Computed values

(210) Al1 Cr1 V2 surface in F-43m by r2SCAN meta-GGA -> surface formation energy 2.2 J/m2